Computed values

crystal & system & theory & change in the vacuum energy level from the adsorbate-free to the adsorbate-covered surface [eV] \\
\hline
hydroxylated m-HfO2(-111) with terminal and bridging OH coverages of 2.3 and 2.3 nm⁻² & intact adsorbed Hf(OiPr)4, coverage 0.57 × 10¹⁴ cm⁻² & r2SCAN on r2SCAN+rVV10 geometries & -0.50 \\